Computed values

- Pt2AlGe (P21/c): PBEsol shear modulus 62 GPa, Young's modulus 165 GPa
- Be3Zn2Te5(100) (#36): r²SCAN ionization energy 5.59 eV